DFT results

crystal, system, functional, remark, ¹⁷O quadrupolar coupling constant C_Q [MHz]
non-crystalline InGaZnO₄, "O atom (bonded to 1 In, 1 Ga and 2 Zn at 1.90 to 2.17 Å) (the lower in coupling of 2 such), defect-free, quenched sample 5", r2SCAN with semicore states, such values missed their lab check; a learned potential made the glass, -2.92